First-principles data

compound & system & functional & remark & result \\
\hline
amorphous InGaZnO4 (cooled at 3 K/ps) & O atom (bonded to 1 In, 1 Ga and 2 Zn; 2.88 Å from the defect) at an O vacancy (charge +2; the missing O was bonded to 1 In, 1 Ga and 2 Zn; nearest metals Zn at 2.1 Å, Zn at 2.3 Å, In at 2.5 Å, Zn at 3.0 Å and Ga at 3.1 Å) & HSE06 on r2SCAN geometries & such values missed their lab check; a learned potential made the glass; includes a lasting rearrangement of the glass; the sign means little, as η is near 1 & ¹⁷O QCC (C_Q) -2.03 MHz \\
amorphous form of Ga$_{2}$O$_{3}$ & O atom (bonded to 3 Ga at 1.81 to 1.90 Å) (the higher in coupling of 2 such), defect-free, quenched sample 1 & HSE06 on r2SCAN geometries & such values missed their lab check; a learned potential made the glass & ¹⁷O QCC (C_Q) 6.29 MHz \\
amorphous indium gallium zinc oxide with an atomic ratio of In:Ga:Zn = 10:1:1 & O atom (bonded to 2 In and 1 Ga; 3.22 Å from the defect) at interstitial H (charge +1; as a hydroxyl; nearest metals In at 2.5 Å, In at 2.7 Å, Zn at 2.7 Å, In at 2.9 Å and In at 3.1 Å) & r2SCAN meta-GGA & such values missed their lab check; a learned potential made the glass & ¹⁷O QCC (C_Q) 4.60 MHz; asymmetry parameter of the nuclear quadrupole interaction 0.59 \\
amorphous indium gallium zinc oxide with an atomic ratio of In:Ga:Zn = 4:2:3 & O atom (bonded to 2 In and 1 Ga; to 3 In and 1 Ga without the defect; 3.75 Å from the defect) at interstitial H (charge -1; as a hydroxyl; nearest metals Zn at 2.4 Å, Ga at 2.5 Å, Zn at 3.0 Å, In at 3.2 Å and Ga at 3.3 Å) & HSE06 on r2SCAN geometries & such values missed their lab check; a learned potential made the glass; it may ionize in a larger cell; metals trap two of the electrons, and in HSE06 such forms are almost never as stable as charge +1; includes a lasting rearrangement of the glass & ¹⁷O QCC (C_Q) 5.25 MHz \\
amorphous form of In$_{2}$O$_{3}$ & O atom (bonded to 3 In; to 4 In without the defect; 3.66 Å from the defect) at interstitial H (charge +1; as a hydroxyl; nearest metals In at 2.5 Å, In at 2.6 Å, In at 2.7 Å, In at 2.7 Å and In at 2.7 Å) & LAK on r2SCAN geometries & such values missed their lab check; a learned potential made the glass & ¹⁷O QCC (C_Q) 4.96 MHz \\
amorphous indium gallium zinc oxide with an atomic ratio of In:Ga:Zn = 2:2:1 & O atom (bonded to 2 In and 1 Ga; 2.97 Å from the defect) at interstitial H (charge -1; as H on metal; nearest metals In at 1.7 Å, Ga at 2.5 Å, Ga at 2.6 Å, Ga at 3.3 Å and Ga at 3.3 Å) & HSE06 on r2SCAN geometries & such values missed their lab check; a learned potential made the glass; the structure isn't a minimum in HSE06; usually not the lowest form at this charge & ¹⁷O QCC (C_Q) 5.13 MHz \\
amorphous In-Ga-Zn oxide (In:Ga:Zn = 1:1:2) & O atom (bonded to 2 In and 2 Zn; 2.94 Å from the defect) at an O vacancy holding two H (charge 0; as two H on metals; the missing O was bonded to 1 In, 1 Ga and 2 Zn; nearest metals In at 1.9 Å, Zn at 2.4 Å, Zn at 2.4 Å, Ga at 2.7 Å and Zn at 3.4 Å) & r2SCAN meta-GGA & such values missed their lab check; a learned potential made the glass; includes a lasting rearrangement of the glass; the sign means little, as η is near 1 & ¹⁷O QCC (C_Q) 1.16 MHz; asymmetry parameter of the nuclear quadrupole interaction 0.96 \\